Task: estimate the DFT-r2SCAN result for AlAu3Pd [C2/m].
Answer: elastic stiffness C44 25.0 GPa, elastic stiffness C55 41.5 GPa, elastic stiffness C66 42.6 GPa, elastic stiffness C15 8.6 GPa, elastic stiffness C25 -6.0 GPa and elastic stiffness C35 8.7 GPa

Q: What does DFT-r2SCAN give for Pd6NiSb [C2/m]?
A: The electronic density of states N(EF) with SO coupling is 0.43 per eV per atom.

Task: estimate the DFT-r2SCAN result for Y4TeS3 [P6_3/mmc] (remark: metallic, and in good metals electrons carry most of the heat).
Answer: electronic thermal conductivity κe at room temperature estimated using the Wiedemann-Franz law 12 W/(m·K), ratio of bulk to shear moduli (K/G) 1.91, longitudinal elastic wave velocity (vl) 5.36 km/s, transverse elastic wave velocity vt 2.98 km/s, mean acoustic wave velocity 3.31 km/s, Debye characteristic temperature 347 K and amorphous limit of the lattice thermal conductivity 0.78 W/(m·K)

Task: estimate the r²SCAN+rVV10 result for ScBiAc2S6 [P2_1/c].
Answer: shortest Sc–S bond length 2.54 angstrom, shortest Bi–S bond length 2.74 angstrom and shortest Ac–S bond length 2.96 angstrom

Task: estimate the r²SCAN+rVV10 result for gamma-chlorpropamide (C10H13ClN2O3S).
Answer: atomic volume 9.9 Å³/atom

Task: estimate the DFT-r2SCAN result for CuNi6Fe [P4/mmm].
Answer: elastic stiffness C11 282 GPa, elastic stiffness C12 172 GPa, elastic stiffness C13 173 GPa, elastic stiffness C33 281 GPa, elastic stiffness C44 139 GPa and elastic stiffness C66 140 GPa

Q: What does DFT-r2SCAN give for AlAu3Ti [Pm-3m]?
A: The magnetic moment per atom is 0.00 Bohr magnetons per atom.

Task: estimate the DFT-r2SCAN result for MnRhCuAu [I-4m2].
Answer: electric field gradient Vzz at Mn -1.78 ×10²¹ V/m², (Vxx − Vyy)/Vzz at the Mn site 0.11, Mn quadrupolar coupling magnitude 14.2 MHz, highest zero-field quadrupole resonance frequency of the Mn nuclei 4.26 MHz, electric field gradient Vzz at Rh 4.15 ×10²¹ V/m² and (Vxx − Vyy)/Vzz at the Rh site 0.00

Task: estimate the DFT-r2SCAN result for Au2PdCa [P4/mmm].
Answer: number of 4d electrons per palladium atom in filled states 9.6, palladium 4d band centre (filled states only, Fermi level at zero) -2.79 eV, number of 5d electrons per gold atom in filled states 9.8 and gold 5d band centre (filled states only, Fermi level at zero) -4.84 eV

Q: What does DFT-r2SCAN give for NiSnTe [Pmn21]?
A: The interband part of Im ε(ω) at a photon energy of 3 eV is 19 and the interband part of Im ε(ω) at a photon energy of 5 eV is 7.6.

Q: What does DFT-r2SCAN give for ZnAu8 [Immm]?
A: The reflectivity (450 nm) is 38 %, the reflectivity (550 nm) is 71 %, the reflectivity (633 nm) is 89 % and the reflectivity (650 nm) is 89 %.

Task: estimate the r²SCAN+U result for V3Rb3O8 [P-3m1].
Answer: ∂Eg/∂p -15.6 meV/GPa, calculated volumetric deformation potential of the energy gap 0.89 eV, calculated aV (lowest direct gap) 0.85 eV, d ln M/d ln V 0.07 and bulk modulus −V(∂P/∂V) 56.9 GPa